Calculated properties

a-In–Ga–Zn–O with cation ratio In:Ga:Zn = 5:1:6, In atom (bonded to 5 O; 3.96 Å from the defect) at interstitial H (charge +1; as a hydroxyl; nearest metals Zn at 2.5 Å, Zn at 2.5 Å, Zn at 2.5 Å, Zn at 2.6 Å and Zn at 2.8 Å)
functional: DFT-r2SCAN
remark: not checked against measurements; a learned potential made the glass; includes a lasting rearrangement of the glass; without the cell's charged background, about 0.2 eV higher per unit of positive charge; with the core hole its sign may differ
In 1s XPS binding energy shift (initial-state approximation) referenced to the mean of all In sites in the defect-free film: 0.20 eV
In 1s binding energy shift without final-state effects, relative to the same atom in the absence of the defect: -0.02 eV

a-In–Ga–Zn–O with cation ratio In:Ga:Zn = 4:1:1, In atom (bonded to 5 O; 2.91 Å from the defect) at an O vacancy holding two H (charge 0; as two H on metals; the missing O was bonded to 3 In; nearest metals In at 2.1 Å, In at 2.2 Å, In at 2.2 Å, In at 3.0 Å and In at 3.4 Å)
functional: DFT-r2SCAN
remark: not checked against measurements; a learned potential made the glass; with the core hole its sign may differ
In 1s XPS binding energy shift (initial-state approximation) referenced to the mean of all In sites in the defect-free film: 0.10 eV
In 1s binding energy shift without final-state effects, relative to the same atom in the absence of the defect: 0.04 eV

amorphous In2O3, In atom (neighbours O at 2.12, 2.23, 2.24, 2.25, 2.45 and 2.52 Å; H at 1.91 Å; nearest metal In at 3.22 Å; 1.91 Å from the defect) at interstitial H (charge -1; as H on metal; nearest metals In at 1.9 Å, In at 2.0 Å, In at 2.8 Å, In at 3.3 Å and In at 3.6 Å)
functional: DFT-r2SCAN
remark: not checked against measurements; a learned potential made the glass; usually not the lowest form at this charge; without the cell's charged background, about 0.2 eV higher per unit of positive charge; with the core hole its sign may differ
In 1s XPS binding energy shift (initial-state approximation) referenced to the mean of all In sites in the defect-free film: 0.00 eV
In 1s binding energy shift without final-state effects, relative to the same atom in the absence of the defect: -0.09 eV

low-density amorphous InGaZnO₄ (5.53 g/cm³), In atom (with a share of the trapped electrons; neighbours O at 2.12, 2.18, 2.25 and 2.41 Å; nearest metal In at 2.84 Å; 1.97 Å from the defect) at an O vacancy with one H 2.5 Å away (charge -1; as H on metal; the missing O was bonded to 4 In; the metals nearest to the vacant site are In at 1.9 Å, In at 2.0 Å, In at 2.5 Å, In at 2.7 Å and Ga at 3.6 Å)
functional: DFT-r2SCAN
remark: not checked against measurements; a learned potential made the glass; metals trap two of the electrons, and in HSE06 such forms are almost never as stable as charge +1; includes a lasting rearrangement of the glass; without the cell's charged background, about 0.2 eV higher per unit of positive charge; with the core hole its sign may differ
In 1s XPS binding energy shift (initial-state approximation) referenced to the mean of all In sites in the defect-free film: 0.18 eV
In 1s binding energy shift without final-state effects, relative to the same atom in the absence of the defect: -0.04 eV

a-In–Ga–Zn–O with cation ratio In:Ga:Zn = 3:1:1, In atom (bonded to 6 O; 3.40 Å from the defect) at interstitial H (charge +1; as a hydroxyl; nearest metals Zn at 2.4 Å, In at 2.6 Å, In at 2.7 Å, In at 2.8 Å and In at 3.4 Å)
functional: DFT-r2SCAN
remark: not checked against measurements; a learned potential made the glass; without the cell's charged background, about 0.2 eV higher per unit of positive charge; with the core hole its sign may differ
In 1s XPS binding energy shift (initial-state approximation) referenced to the mean of all In sites in the defect-free film: -0.30 eV
In 1s binding energy shift without final-state effects, relative to the same atom in the absence of the defect: -0.01 eV

a-In–Ga–Zn–O with cation ratio In:Ga:Zn = 2:1:1, In atom (bonded to 5 O; to 6 O without the defect; 2.42 Å from the defect) at an O vacancy (charge +2; the missing O was bonded to 3 In and 1 Zn; nearest metals In at 2.2 Å, In at 2.4 Å, In at 2.4 Å, Zn at 2.9 Å and Ga at 3.5 Å)
functional: DFT-r2SCAN
remark: not checked against measurements; a learned potential made the glass; includes a lasting rearrangement of the glass; without the cell's charged background, about 0.2 eV higher per unit of positive charge; with the core hole its sign may differ
In 1s XPS binding energy shift (initial-state approximation) referenced to the mean of all In sites in the defect-free film: -0.10 eV
In 1s binding energy shift without final-state effects, relative to the same atom in the absence of the defect: 0.27 eV

amorphous In-Ga oxide (In:Ga = 3:1), In atom (with a share of the trapped electrons; neighbours O at 2.23, 2.27, 2.32, 2.35 and 2.39 Å; nearest metal In at 2.86 Å; 1.78 Å from the defect) at an O vacancy with one H 3.2 Å away (charge -1; as H on metal; the missing O was bonded to 4 In; the metals nearest to the vacant site are In at 1.8 Å, In at 1.8 Å, In at 2.4 Å, In at 3.8 Å and In at 3.8 Å)
functional: DFT-r2SCAN
remark: not checked against measurements; a learned potential made the glass; metals trap two of the electrons, and in HSE06 such forms are almost never as stable as charge +1; without the cell's charged background, about 0.2 eV higher per unit of positive charge; with the core hole its sign may differ
In 1s XPS binding energy shift (initial-state approximation) referenced to the mean of all In sites in the defect-free film: 0.41 eV
In 1s binding energy shift without final-state effects, relative to the same atom in the absence of the defect: 0.48 eV

a-In-Zn-O (cation ratio In:Zn = 2:1), In atom (neighbours O at 2.12, 2.16, 2.16 and 2.20 Å; H at 1.82 Å; nearest metal In at 3.24 Å; 1.82 Å from the defect) at an O vacancy holding two H (charge 0; as two H on metals; the missing O was bonded to 4 In; nearest metals In at 1.7 Å, In at 2.4 Å, In at 2.4 Å, In at 2.8 Å and Zn at 3.7 Å)
functional: DFT-r2SCAN
remark: not checked against measurements; a learned potential made the glass; includes a lasting rearrangement of the glass; with the core hole its sign may differ
In 1s XPS binding energy shift (initial-state approximation) referenced to the mean of all In sites in the defect-free film: 0.25 eV
In 1s binding energy shift without final-state effects, relative to the same atom in the absence of the defect: -0.12 eV

amorphous In-Ga oxide (In:Ga = 1:1), In atom (bonded to 5 O; 3.27 Å from the defect) at an O vacancy holding one H (charge -1; as H on metal; the missing O was bonded to 3 In and 1 Ga; nearest metals Ga at 1.7 Å, In at 2.0 Å, In at 2.4 Å, In at 2.7 Å and In at 2.9 Å)
functional: DFT-r2SCAN
remark: not checked against measurements; a learned potential made the glass; the structure isn't a minimum in HSE06; it may ionize in a larger cell; metals trap two of the electrons, and in HSE06 such forms are almost never as stable as charge +1; without the cell's charged background, about 0.2 eV higher per unit of positive charge; with the core hole its sign may differ
In 1s XPS binding energy shift (initial-state approximation) referenced to the mean of all In sites in the defect-free film: 0.18 eV
In 1s binding energy shift without final-state effects, relative to the same atom in the absence of the defect: 0.06 eV

a-In–Ga–Zn–O with cation ratio In:Ga:Zn = 10:1:1, In atom (bonded to 6 O; 3.05 Å from the defect) at interstitial H (charge -1; as a hydroxyl; nearest metals In at 2.7 Å, In at 2.8 Å, In at 2.8 Å, In at 3.0 Å and In at 3.0 Å)
functional: DFT-r2SCAN
remark: not checked against measurements; a learned potential made the glass; metals trap two of the electrons, and in HSE06 such forms are almost never as stable as charge +1; includes a lasting rearrangement of the glass; without the cell's charged background, about 0.2 eV higher per unit of positive charge; with the core hole its sign may differ
In 1s XPS binding energy shift (initial-state approximation) referenced to the mean of all In sites in the defect-free film: -0.01 eV
In 1s binding energy shift without final-state effects, relative to the same atom in the absence of the defect: 0.08 eV

a-In-Zn-O (cation ratio In:Zn = 5:1), In atom (bonded to 5 O; to 6 O without the defect; 3.68 Å from the defect) at interstitial H (charge -1; as H on metal; nearest metals In at 1.9 Å, In at 2.0 Å, In at 2.9 Å, In at 3.1 Å and In at 3.3 Å)
functional: DFT-r2SCAN
remark: not checked against measurements; a learned potential made the glass; usually not the lowest form at this charge; includes a lasting rearrangement of the glass; without the cell's charged background, about 0.2 eV higher per unit of positive charge; with the core hole its sign may differ
In 1s XPS binding energy shift (initial-state approximation) referenced to the mean of all In sites in the defect-free film: 0.35 eV
In 1s binding energy shift without final-state effects, relative to the same atom in the absence of the defect: 0.35 eV

a-In–Ga–Zn–O with cation ratio In:Ga:Zn = 1:4:1, In atom (bonded to 6 O; 3.93 Å from the defect) at an O vacancy (charge 0; the missing O was bonded to 2 Ga; nearest metals Ga at 1.7 Å, Ga at 1.7 Å, Zn at 2.7 Å, Ga at 2.9 Å and Zn at 3.1 Å)
functional: DFT-r2SCAN
remark: not checked against measurements; a learned potential made the glass; with the core hole its sign may differ
In 1s XPS binding energy shift (initial-state approximation) referenced to the mean of all In sites in the defect-free film: -0.31 eV
In 1s binding energy shift without final-state effects, relative to the same atom in the absence of the defect: 0.01 eV

a-In-Ga-O (cation ratio In:Ga = 2:1), In atom (bonded to 5 O; to 6 O without the defect; 2.48 Å from the defect) at an O vacancy holding one H (charge +1; as H on metal; the missing O was bonded to 4 In; nearest metals In at 2.0 Å, In at 2.3 Å, In at 2.4 Å, In at 2.5 Å and In at 3.3 Å)
functional: DFT-r2SCAN
remark: not checked against measurements; a learned potential made the glass; includes a lasting rearrangement of the glass; without the cell's charged background, about 0.2 eV higher per unit of positive charge; with the core hole its sign may differ
In 1s XPS binding energy shift (initial-state approximation) referenced to the mean of all In sites in the defect-free film: 0.33 eV
In 1s binding energy shift without final-state effects, relative to the same atom in the absence of the defect: -0.29 eV

a-In-Zn-O (cation ratio In:Zn = 1:1), In atom (bonded to 6 O; 3.46 Å from the defect) at interstitial H (charge -1; as H on metal; nearest metals In at 1.9 Å, In at 2.0 Å, In at 2.6 Å, In at 3.2 Å and In at 3.5 Å)
functional: DFT-r2SCAN
remark: not checked against measurements; a learned potential made the glass; usually not the lowest form at this charge; without the cell's charged background, about 0.2 eV higher per unit of positive charge; with the core hole its sign may differ
In 1s XPS binding energy shift (initial-state approximation) referenced to the mean of all In sites in the defect-free film: -0.06 eV
In 1s binding energy shift without final-state effects, relative to the same atom in the absence of the defect: 0.06 eV

a-In–Ga–Zn–O with cation ratio In:Ga:Zn = 3:2:1, In atom (bonded to 6 O; 3.84 Å from the defect) at an O vacancy holding one H (charge +1; as H on metal; the missing O was bonded to 1 In and 2 Ga; nearest metals Ga at 1.7 Å, Ga at 2.1 Å, In at 2.5 Å, Ga at 3.0 Å and Zn at 3.6 Å)
functional: DFT-r2SCAN
remark: not checked against measurements; a learned potential made the glass; without the cell's charged background, about 0.2 eV higher per unit of positive charge; with the core hole its sign may differ
In 1s XPS binding energy shift (initial-state approximation) referenced to the mean of all In sites in the defect-free film: -0.24 eV
In 1s binding energy shift without final-state effects, relative to the same atom in the absence of the defect: -0.14 eV

amorphous In-Ga-Zn oxide (In:Ga:Zn = 2:1:3), In atom (bonded to 5 O; 2.69 Å from the defect) at interstitial H (charge +1; as a hydroxyl; nearest metals Zn at 2.4 Å, In at 2.7 Å, In at 2.7 Å, Zn at 2.9 Å and Zn at 3.0 Å)
functional: DFT-r2SCAN
remark: not checked against measurements; a learned potential made the glass; without the cell's charged background, about 0.2 eV higher per unit of positive charge; with the core hole its sign may differ
In 1s XPS binding energy shift (initial-state approximation) referenced to the mean of all In sites in the defect-free film: -0.20 eV
In 1s binding energy shift without final-state effects, relative to the same atom in the absence of the defect: 0.30 eV

a-In-Ga-O (cation ratio In:Ga = 1:2), In atom (bonded to 7 O; to 6 O without the defect; 2.65 Å from the defect) at interstitial H (charge +1; as a hydroxyl; nearest metals Ga at 2.3 Å, In at 2.7 Å, Ga at 3.1 Å, In at 3.3 Å and Ga at 3.3 Å)
functional: DFT-r2SCAN
remark: not checked against measurements; a learned potential made the glass; without the cell's charged background, about 0.2 eV higher per unit of positive charge; with the core hole its sign may differ
In 1s XPS binding energy shift (initial-state approximation) referenced to the mean of all In sites in the defect-free film: 0.28 eV
In 1s binding energy shift without final-state effects, relative to the same atom in the absence of the defect: 0.17 eV

a-In–Ga–Zn–O with cation ratio In:Ga:Zn = 3:1:2, In atom (bonded to 6 O and 1 H; to 6 O without the defect; 2.07 Å from the defect) at an O vacancy holding two H (charge 0; as two H on metals; the missing O was bonded to 1 In and 2 Zn; nearest metals Zn at 2.0 Å, In at 2.0 Å, Zn at 2.3 Å, In at 3.2 Å and Ga at 3.5 Å)
functional: DFT-r2SCAN
remark: not checked against measurements; a learned potential made the glass; with the core hole its sign may differ
In 1s XPS binding energy shift (initial-state approximation) referenced to the mean of all In sites in the defect-free film: 0.14 eV
In 1s binding energy shift without final-state effects, relative to the same atom in the absence of the defect: 0.07 eV

a-In–Ga–Zn–O with cation ratio In:Ga:Zn = 2:3:1, In atom (bonded to 4 O; to 5 O without the defect; 2.39 Å from the defect) at an O vacancy with one H 2.9 Å away (charge -1; as H on metal; the missing O was bonded to 2 In and 2 Ga; the metals nearest to the vacant site are Zn at 0.9 Å, In at 2.2 Å, In at 2.4 Å, Ga at 2.6 Å and Zn at 3.4 Å)
functional: DFT-r2SCAN
remark: not checked against measurements; a learned potential made the glass; metals trap two of the electrons, and in HSE06 such forms are almost never as stable as charge +1; without the cell's charged background, about 0.2 eV higher per unit of positive charge; with the core hole its sign may differ
In 1s XPS binding energy shift (initial-state approximation) referenced to the mean of all In sites in the defect-free film: 0.24 eV
In 1s binding energy shift without final-state effects, relative to the same atom in the absence of the defect: 0.41 eV

a-In-Zn-O (cation ratio In:Zn = 1:3), In atom (bonded to 4 O; 3.66 Å from the defect) at an O vacancy with one H 2.5 Å away (charge -1; as H on metal; the missing O was bonded to 1 In and 3 Zn; the metals nearest to the vacant site are Zn at 1.5 Å, Zn at 1.7 Å, In at 2.1 Å, Zn at 2.1 Å and Zn at 3.1 Å)
functional: DFT-r2SCAN
remark: not checked against measurements; a learned potential made the glass; it may ionize in a larger cell; metals trap two of the electrons, and in HSE06 such forms are almost never as stable as charge +1; without the cell's charged background, about 0.2 eV higher per unit of positive charge; with the core hole its sign may differ
In 1s XPS binding energy shift (initial-state approximation) referenced to the mean of all In sites in the defect-free film: 0.30 eV
In 1s binding energy shift without final-state effects, relative to the same atom in the absence of the defect: 0.09 eV